First-principles data

Compound & Symmetry & System & Method & Remark & Result \\
\hline
Ti3SiC & Cmcm & - & LDA & - & electronic density of states near the Fermi level (within about 0.4 eV) 0.619 states/eV per atom \\
Hf$_8$C$_3$N$_3$ & P$\bar{1}$, No. 2 & - & PBEsol & - & electronic density of states near the Fermi level (within about 0.4 eV) 0.440 states/eV per atom \\
Sr$_2$AgCu$_3$Sb$_4$ & P$\bar{4}$m2, No. 115 & neutral vacancy on the Sb sublattice (V$_{Sb}$) (site 1 of 3), calculated in a cell of 30 atoms & r2SCAN & - & electronic density of states near the Fermi level (within about 0.4 eV) 0.296 states/eV per atom \\
Zr4CoNi3 & Pmm2 & - & SOGGA & - & electronic density of states near the Fermi level (within about 0.4 eV) 0.805 states/eV per atom \\
Hf$_2$CrIr & P4/mmm, No. 123 & - & AM05 & - & electronic density of states near the Fermi level (within about 0.4 eV) 0.839 states/eV per atom; spin polarization near E$_F$ -27.20 %; largest single-site spin moment (m$_{max}$) 0.909 Bohr magnetons \\
Mg$_4$Ag$_3$In & P4/mmm, No. 123 & Tl substituting for In (Tl$_{In}$), site fraction 1/4 & optB86b-vdW & - & electronic density of states near the Fermi level (within about 0.4 eV) 0.278 states/eV per atom \\
ScRu$_2$Ga$_2$ & P4/mbm, No. 127 & Cd substituting for Ga (Cd$_{Ga}$), site fraction 1/12 & HSE06 & - & electronic density of states near the Fermi level (within about 0.4 eV) 0.291 states/eV per atom \\
Sc$_4$CSeS$_2$ & I4/mmm, No. 139 & - & r2SCAN & - & electronic density of states near the Fermi level (within about 0.4 eV) 0.361 states/eV per atom; Hill-averaged shear modulus G$_H$ 75.28 GPa; Hill-averaged Young's modulus 182.4 GPa; elastic stiffness coefficient c$_{11}$ 251.7 GPa; elastic stiffness coefficient c$_{12}$ 34.52 GPa; elastic stiffness coefficient c$_{13}$ 38.44 GPa \\
YFeSi & P4/nmm & La substituting for Y, 1 in 8 & OFR2 & - & electronic density of states near the Fermi level (within about 0.4 eV) 0.833 states/eV per atom \\
Mo4C3 & R3m & neutral Mo vacancy (site 3 of 4), 28-atom cell & TM & - & electronic density of states near the Fermi level (within about 0.4 eV) 0.572 states/eV per atom \\
T′-phase lanthanum cuprate & - & Te substituting for Cu (Te$_{Cu}$), site fraction 1/5 & PBEsol & doubtful: the average over energy may be far from the value at the Fermi level itself, and can even change the other way & electronic density of states near the Fermi level (within about 0.4 eV) 0.186 states/eV per atom \\
La$_8$As$_3$P$_3$N & R$\bar{3}$m, No. 166 & - & HSE06 & - & electronic density of states near the Fermi level (within about 0.4 eV) 0.488 states/eV per atom \\
Cu$_{12}$GaGe$_3$ & Fmm2, No. 42 & - & r2SCAN & - & electronic density of states near the Fermi level (within about 0.4 eV) 0.271 states/eV per atom \\
Ca$_2$Rh$_2$As & P$\bar{1}$, No. 2 & Bi substituting for As (Bi$_{As}$), site fraction 1/6 & PBEsol & - & electronic density of states near the Fermi level (within about 0.4 eV) 0.395 states/eV per atom \\
Ta$_2$Nb$_2$TiC$_5$ & R3m, No. 160 & - & r2SCAN+rVV10+SOC & - & electronic density of states near the Fermi level (within about 0.4 eV) 0.316 states/eV per atom \\
Co$_{15}$PdMn$_8$Ga$_8$ & F$\bar{4}$3m, No. 216 & - & r2SCAN-L & - & electronic density of states near the Fermi level (within about 0.4 eV) 0.607 states/eV per atom; spin polarization near E$_F$ 46.47 %; largest single-site spin moment (m$_{max}$) 2.884 Bohr magnetons \\